Calculated properties

DFT (r2SCAN) predicts that Hf3Ni2Ru intermetallic (P4/mmm) has an elastic constant C11 of 292 GPa, an elastic constant C12 of 114 GPa, an elastic constant C13 of 127 GPa, an elastic constant C33 of 255 GPa, an elastic constant C44 of 46.9 GPa and an elastic constant C66 of 54.3 GPa.